Simulation summary

When VAs₂O₇ in P2₁ (calculated at 600 K) is calculated with r2SCAN+U, the median phonon mean free path for heat conduction is 4.9 nm, the thermal-conductivity-weighted median phonon group velocity is 2.4 km s⁻¹ and the median heat-carrier lifetime is 2.0 ps.